| Compound | Space group | Case | Theory | Electron affinity [eV] |
|---|---|---|---|---|
| trigonal AlGa<sub>2</sub>Sb<sub>3</sub> | No. 156 | (11-20) surface, thickness t = 6.6 Å | PBEsol | 4.5 |